{"formula": "a shorted capacitor of tetragonal (P4mm) BaTiO3 (001) between SrO-ended SrRuO3(001) electrodes", "case": "17 cation planes thick, ending in TiO2, cubic perovskite SrRuO3 strained to fit the film, abrupt single-domain model", "xc": "spin-polarized r²SCAN+rVV10 on geometries relaxed without spin", "remark": "the same calculation in HSE06 missed its lab check", "electron injection barrier at the electrode from which the polarization points away [eV]": 1.03, "electron barrier Φe at the interface with positive bound polarization charge [eV]": 0.32, "φBp at the interface where P points from the electrode into the film [eV]": 1.17, "Schottky barrier for holes ΦBp (P toward the contact) [eV]": 1.89}
{"formula": "ferroelectric o-phase (Pca21) Hf₀.₅Zr₀.₅O₂ (001) layer between two grounded Mo (110) contacts", "case": "8 cation planes thick, ordered alloy, bcc Mo strained to fit the film, abrupt single-domain model, polarization counted from cubic fluorite, with 1/6 O removed for each outermost cation at its top interface, polarized toward the top interface", "xc": "HSE06 band edges on the r²SCAN+rVV10 line-up", "remark": "this method missed its lab check", "electron injection barrier at the electrode from which the polarization points away [eV]": 2.07, "electron barrier Φe at the interface with positive bound polarization charge [eV]": 1.93, "φBp at the interface where P points from the electrode into the film [eV]": 3.70, "Schottky barrier for holes ΦBp (P toward the contact) [eV]": 3.84}